Simulation summary

Formula, Symmetry, Case, Functional, Result
hexagonal MoSeTe, "P6_3mc, no. 186", -, PBE+D3(BJ), lattice constant a 3.380 Å; c-axis length 13.14 Å; crystal density 7.725 g/cm³; mean NN distance 2.593 Å; minimum distance from Mo to its nearest neighbors 2.536 Å; longest Mo–X distance (X = first-shell neighbor) 2.706 Å
MgLa2BiO6, R-3, at 8 GPa, revPBE+D3(BJ), volume per atom 13.5 Å3/atom